First-principles data

At the r²SCAN+rVV10 level, AuK3O2 (space group Ibam) shows a net moment of 0.00 μB/atom.